r2SCAN+rVV10 with HSE06 band edges run on 1L-MoSe₂ in contact with WSi₂ (110) (remark: this method failed a lab check: a barrier's change between two contacts, against spectra) finished: electron barrier = 0.617 eV, hole barrier = 1.19 eV